Benchmark for kurnakovite (MgB3O3(OH)5·5H2O)

Density. Calculations give 1.865 g/cm³ with derived from the RPA on the volume (on r²SCAN's orbitals) and 1.94 g/cm³ with r²SCAN+rVV10. Measurements give 1.86 g/cm³ (kurnakovite), 1.85 g/cm³ (kurnakovite) and 1.847 g/cm³ (kurnakovite, measured specific gravity).